formula  system  theory  remark  isotropic ²⁷Al hyperfine coupling a [MHz]  axial ²⁷Al hyperfine coupling b (A∥ = a + 2b) [MHz]
wurtzite AlN  tungsten atom occupying an aluminum lattice site (W_{Al}), charge -1, spin 2, about Cs symmetry, nucleus: Al with 4 N at 1.85 to 1.91 Å, 2.92 Å from the atom with the most spin, mean of 2 alike  r2SCAN on HSE06 geometries  sensitive to the k-mesh; the isotropic part lacks core polarization  4.93  1.10